Ti2CN (space group P-3m1); SevenNet-0 (machine-learned potential); formation energy: -1.37 eV per atom
IrAl2 (space group Immm); DFT (PBEsol); bulk modulus: 193 GPa
Fe$_{2}$Zn$_{2}$OTe$_{3}$ (space group C222); HSE06 hybrid DFT (remark: doubtful: it relaxed to a cell whose proportions differ from the given one's by over 8%); calculated band gap: 1.61 eV
ZnGeN2 (space group I-42d); DFT (PBEsol); bulk modulus: 183 GPa
InGa2Se2 (space group Cm), on the lattice of InGa2Te2; DFT (PBEsol); mean distance to the nearest neighbour: 2.832 Å; mean distance from the Se site to its 6 nearest neighbours: 2.903 Å
LuCuSi (space group P6$_{3}$mc), +1% (0001) biaxial strain; HSE06 hybrid DFT; density of states within about 0.2 eV of the Fermi level: 0.104 states/eV per atom; energy relative to the unstrained cell: 2.090 meV/atom; mean in-plane stress, positive in tension: 1.959 GPa
K$_{2}$CdSnCl$_{6}$ (space group R$\bar{3}$); HSE06 hybrid DFT; calculated band gap: 3.21 eV
Mg$_{5}$ZnO$_{6}$ (space group P$\bar{3}$m1); r2SCAN meta-GGA; formation energy: -2.73 eV per atom